Q: What does LDA give for a free-standing 2D crystal of tolbachite (cupric chloride) (C2/m) (3 layers)?
A: The largest local spin magnetic moment μ_spin is 0.354 μ_B.